Calculated properties

clean Ge0.875Sn0.125(001)-2×1, strained to the lattice of Ge (−1.9%), reaction PH3(g) → PH2* + H* (dissociative adsorption) at the two atoms of one dimer (bare Ge and bare Ge), 2.56 nm² cell by HSE06-D3(BJ)//r2SCAN+rVV10 (remark: r2SCAN+rVV10 missed its lab check on barriers; one random arrangement of the alloy) => activation barrier (from the adsorbed state) 0.99 eV, transition-state energy (relative to the separated reactants) -0.12 eV, reverse barrier 1.44 eV